Mo3Ge on Si(110) was studied in r²SCAN with HSE06 band edges, where its E_c − E_F at the interface equals 0.535 eV and its E_F − E_v at the interface equals 0.584 eV.